formula & system & method & remark & result \\
\hline
InGaZnO₄ (amorphous, quench rate = 3 K/ps) & O atom (bonded to 2 In, 1 Ga and 1 Zn; 3.02 Å from the defect) at an O vacancy holding one H (charge +1; as H on metal; the missing O was bonded to 2 In and 1 Ga; nearest metals Ga at 1.9 Å, In at 2.0 Å, In at 2.4 Å, Ga at 3.3 Å and Zn at 3.4 Å) & r2SCAN & such values missed their lab check; a learned potential made the glass & nuclear quadrupole coupling constant C_Q of ¹⁷O -2.62 MHz; η_Q 0.88 \\
amorphous In-Ga-Zn oxide (In:Ga:Zn = 2:2:1) & O atom (bonded to 2 In and 1 Zn; 2.87 Å from the defect) at interstitial H (charge -1; as H on metal; nearest metals Ga at 1.6 Å, In at 2.7 Å, Zn at 2.8 Å, In at 3.1 Å and Ga at 3.5 Å) & LAK on r2SCAN geometries & such values missed their lab check; a learned potential made the glass; usually not the lowest form at this charge; includes a lasting rearrangement of the glass & nuclear quadrupole coupling constant C_Q of ¹⁷O 5.32 MHz \\
amorphous InGaZnO_x (In/Ga/Zn molar ratio 1/1/2) & O atom (bonded to 1 In, 1 Ga and 2 Zn; 3.85 Å from the defect) at an O vacancy holding two H (charge +2; as one H on metal and a hydroxyl; the missing O was bonded to 1 In and 3 Zn; nearest metals Zn at 2.0 Å, Zn at 2.0 Å, In at 2.1 Å, Zn at 2.4 Å and Zn at 3.6 Å) & LAK on r2SCAN geometries & such values missed their lab check; a learned potential made the glass & nuclear quadrupole coupling constant C_Q of ¹⁷O 2.07 MHz \\
amorphous In-Ga oxide (In:Ga = 3:1) & O atom (bonded to 3 In and 1 Ga at 1.89 to 2.33 Å), defect-free, quenched sample 3 & r2SCAN with semicore states & such values missed their lab check; a learned potential made the glass & nuclear quadrupole coupling constant C_Q of ¹⁷O 2.17 MHz \\